DFT results

- Ta8WOsSb2 (P-4m2): r2SCAN, intrinsic part, bands filled at 300 K (remark: two meshes differ by 17) σSH (r2SCAN, spin ∥ spin current) 4 ħ/e S/cm
- monoclinic As2Bi17 (C2/m, no. 12): r2SCAN, intrinsic part, bands filled at 300 K σSH (r2SCAN, spin ∥ spin current) 170 ħ/e S/cm, spin Hall conductivity σSH from the r2SCAN meta-GGA 886 ħ/e S/cm
- cubic Bi3Sb (Im-3m, no. 229): r2SCAN, intrinsic part, bands filled at 300 K σSH (r2SCAN, spin ∥ spin current) 0 ħ/e S/cm, spin Hall conductivity σSH from the r2SCAN meta-GGA 551 ħ/e S/cm
- tetragonal In3Ir (P42/mnm, no. 136): r2SCAN, intrinsic part, bands filled at 300 K σSH (r2SCAN, spin ∥ spin current) 33 ħ/e S/cm, spin Hall conductivity σSH from the r2SCAN meta-GGA -38 ħ/e S/cm
- hexagonal BIr2 (P63/mmc, no. 194): r2SCAN, intrinsic part, bands filled at 300 K σSH (r2SCAN, spin ∥ spin current) 267 ħ/e S/cm, spin Hall conductivity σSH from the r2SCAN meta-GGA 0 ħ/e S/cm
- tetragonal CoGeTa4 (P4/mcc, no. 124): r2SCAN, intrinsic part, bands filled at 300 K σSH (r2SCAN, spin ∥ spin current) 273 ħ/e S/cm, spin Hall conductivity σSH from the r2SCAN meta-GGA -782 ħ/e S/cm
- rock-salt HfN (Fm-3m): r2SCAN, intrinsic part, bands filled at 300 K σSH (r2SCAN, spin ∥ spin current) 0 ħ/e S/cm, spin Hall conductivity σSH from the r2SCAN meta-GGA -122 ħ/e S/cm
- hexagonal BiPtSr (P-6m2, no. 187): r2SCAN, intrinsic part, bands filled at 300 K σSH (r2SCAN, spin ∥ spin current) 493 ħ/e S/cm, spin Hall conductivity σSH from the r2SCAN meta-GGA 187 ħ/e S/cm
- tetragonal BaNb7O9 (P4/mmm, no. 123): r2SCAN, intrinsic part, bands filled at 300 K σSH (r2SCAN, spin ∥ spin current) 17 ħ/e S/cm, spin Hall conductivity σSH from the r2SCAN meta-GGA -44 ħ/e S/cm
- monoclinic As2Sb5Ta10Te (Pm, no. 6): r2SCAN, intrinsic part, bands filled at 300 K σSH (r2SCAN, spin ∥ spin current) 226 ħ/e S/cm, spin Hall conductivity σSH from the r2SCAN meta-GGA -893 ħ/e S/cm
- delta-TaN (Fm-3m): r2SCAN, intrinsic part, bands filled at 300 K σSH (r2SCAN, spin ∥ spin current) 0 ħ/e S/cm, spin Hall conductivity σSH from the r2SCAN meta-GGA -272 ħ/e S/cm
- 2H-TaSe2 (P63/mmc): r2SCAN, intrinsic part, bands filled at 300 K σSH (r2SCAN, spin ∥ spin current) 128 ħ/e S/cm, spin Hall conductivity σSH from the r2SCAN meta-GGA -96 ħ/e S/cm
- tetragonal IrSb2Ta9 (P-4m2, no. 115): r2SCAN, intrinsic part, bands filled at 300 K σSH (r2SCAN, spin ∥ spin current) 37 ħ/e S/cm, spin Hall conductivity σSH from the r2SCAN meta-GGA -935 ħ/e S/cm
- trigonal AlO2Pt2 (P-3m1, no. 164): r2SCAN, intrinsic part, bands filled at 300 K (remark: without its moments) σSH (r2SCAN, spin ∥ spin current) 686 ħ/e S/cm, spin Hall conductivity σSH from the r2SCAN meta-GGA 514 ħ/e S/cm
- tetragonal HfO7Sr2Ta3 (I4mm, no. 107): r2SCAN, intrinsic part, bands filled at 300 K σSH (r2SCAN, spin ∥ spin current) 45 ħ/e S/cm, spin Hall conductivity σSH from the r2SCAN meta-GGA 33 ħ/e S/cm
- rhombohedral Ag4Au2Pd4Po4Te7 (R-3m, no. 166): r2SCAN, intrinsic part, bands filled at 300 K σSH (r2SCAN, spin ∥ spin current) 231 ħ/e S/cm, spin Hall conductivity σSH from the r2SCAN meta-GGA 499 ħ/e S/cm